Simulation summary

GGA-PBEsol predicts that Li on Ge's site in diamond-cubic Ge (space group Fd-3m) (charge -3, Li relaxed off the site, like an interstitial beside a vacancy) (remark: rough, as its electronic state depends on the k-points; the host's gap nearly or wholly closes in this functional; rough, as a distortion around the defect is nearly unstable; the force constants are rough; sensitive to a small gap between the defect's levels) has a Li–Ge stretching force constant for the 3 nearest Ge atoms among the neighbors of Li and of its initial site of 2.1 eV/Å², a radial force constant for the 4th to 6th shortest Li–Ge contacts (counting Ge atoms neighbouring Li or its unrelaxed site) of 1.7 eV/Å², a radial force constant for the 7th to 8th shortest Li–Ge contacts (counting Ge atoms neighbouring Li or its unrelaxed site) of 0.5 eV/Å², a Li–Ge stretching force constant for the 9th nearest Ge among the neighbors of Li and of its initial site of 0.2 eV/Å² and a radial force constant for the 10th to 12th shortest Li–Ge contacts (counting Ge atoms neighbouring Li or its unrelaxed site) of 0.0 eV/Å².